Computed values

crystal; system; method; remark; result
Ga vacancy near the interface of Al2O3 on In0.5Ga0.5As(001) with As surface termination; 8.4 Å into the In0.5Ga0.5As from interface 2, the lower As-terminated (001) face of In0.5Ga0.5As against Al2O3, at a site bonded to 4 As, Fermi level at the VBM of In0.5Ga0.5As, against α-Ga; HSE06; "one site in one model; the defect moves or rebonds away from this site; a hybrid's energy for a metal is a doubtful reference; not checked against measurements"; formation energy (charge 0) 3.51 eV
polar-face SiO2/4H-SiC structure with one C atom near the interface replaced by O; 3.6 Å into the 4H-SiC from interface 2, the C face, (000-1), of 4H-SiC against SiO2, at a site bonded to 4 Si, Fermi level at the VBM of 4H-SiC, against O2 molecules and graphite; HISS; "one site in one model; not checked against measurements"; "formation energy (charge +2) -4.72 eV; formation energy (charge +1) -2.79 eV; formation energy (charge 0) -1.17 eV; formation energy (charge -1) 2.77 eV"
NH2(ads) on Mo(110) with an initial acetylacetonate coverage of 1.7 per nm²; 1.75 nm² cell, acac: acetylacetonate; optB88-vdW//rev-vdW-DF2; "the same calculation in rev-vdW-DF2 missed its lab check on clean surfaces; the search may have missed a lower arrangement of the layer"; formation energy (against NH3(g) and H2(g)) -1.24 eV
substitutional fluorine impurity (F_O) in an amorphous oxide of Ga and Zn in the atomic ratio 1:5; O site originally coordinated by Ga (1.87 Å) and three Zn (2.02, 2.03, 2.12 Å), E_F at the CBM, referenced to ½F2 and ½O2; HSE06; "a learned potential made the glass; not checked against measurements; one site in one model; includes a lasting rearrangement of the glass"; formation energy (charge +1) -0.96 eV
CH2CH2NH2/CoSi2(110) with mixed Co/Si termination; -; RPBE//rev-vdW-DF2; the same calculation in rev-vdW-DF2 missed its lab check; formation energy (against CH4(g), NH3(g) and H2(g)) 1.68 eV
SiH3SiH2(ads) on Mo3Si(110) with Si termination and a precoverage of 14.8 Si/nm²; A = 1.35 nm²; RPBE//rev-vdW-DF2; "the same calculation in rev-vdW-DF2 missed its lab check on clean surfaces; the layer has a lower arrangement that the search missed"; formation energy (against SiH4(g) and H2(g)) 0.13 eV
interstitial H near the interface of amorphous Al2O3 on bixbyite In2O3(001); 2.3 Å into the bixbyite In2O3 from interface 1, bonded to 1 O at charge +1, bonded to 2 In at charge -1, Fermi level at the VBM of bixbyite In2O3, against H2 molecules; HISS; "one site in one model; not checked against measurements"; "formation energy (charge +1) -3.43 eV; formation energy (charge 0) 2.69 eV"
Al(N(CH3)2)F adsorbed on Al-terminated D023-ZrAl3(110); -; r2SCAN+rVV10//rev-vdW-DF2; the same calculation in rev-vdW-DF2 missed its lab check; formation energy (against Al(s), CH4(g), NH3(g), HF(g) and H2(g)) -1.38 eV
CCHCHC adsorbed on Rh(111) precovered with 4.0 CO per nm²; 1.01 nm² cell; rev-vdW-DF2; this method missed its lab check on clean surfaces; "formation energy (against CH4(g) and H2(g)) 3.98 eV; change in adsorption energy from the clean surface (positive if weaker) 0.01 eV"
F_O in low-density a-InGaZnO4 (4.75 g/cm³); substituting for O that had Zn neighbors at 1.95, 2.00 and 2.05 Å and one In at 2.06 Å, Fermi energy at the conduction band edge, with respect to ½F2 and ½O2; HSE06; "a learned potential made the glass; not checked against measurements; one site in one model"; formation energy (charge +1) -1.19 eV
interstitial O2 molecule in amorphous In-Ga-Zn oxide (In:Ga:Zn = 2:1:1); for E_F at the CB minimum and a reservoir of O2 gas, at the edge of a void where it settles at charge 0 as triplet O2 with a 2.56 Å O–In bond, the remaining O having zero metal coordination; HSE06; "a learned potential made the glass; not checked against measurements, and a related check on crystals missed; without dispersion; one site in one model"; "formation energy (charge 0) 1.10 eV; formation energy (charge -1) 0.32 eV; formation energy (charge -2) -0.18 eV"
CCCHCC(ads) on (Al,Co)-terminated CoAl(110) with preadsorbed Al (14.3 nm⁻²); A = 0.91 nm²; rev-vdW-DF2; "this method missed its lab check on clean surfaces; the surface itself rearranges"; "formation energy (against CH4(g) and H2(g)) 7.99 eV; change in adsorption energy from the clean surface (positive if weaker) 1.06 eV"